Computed values

monoclinic Al<sub>6</sub>P<sub>4</sub>SbAs (Cm, #8)
functional: PBE+D3(BJ)
Al<sub>3</sub>P<sub>2</sub>As–Al<sub>3</sub>P<sub>2</sub>Sb mixing energy (Imm2 endmembers as reference): 5.219 meV/atom